Computed values

1. NaCu(SO₄)F (C2/c, monoclinic): r²SCAN, with a whole hole cross-section at the first peak of the O K edge with a whole hole 1.701 Mb, first peak of the O K edge with a whole hole 536.06 eV, first inflection of the O K edge with a whole hole 534.1 eV, tallest peak of the O K edge with a whole hole 536.1 eV
2. CuV₂O₆ (P1̄, triclinic): r²SCAN, with a whole hole cross-section at the first peak of the O K edge with a whole hole 0.735 Mb, first peak of the O K edge with a whole hole 529.62 eV, first inflection of the O K edge with a whole hole 529.2 eV, tallest peak of the O K edge with a whole hole 531.4 eV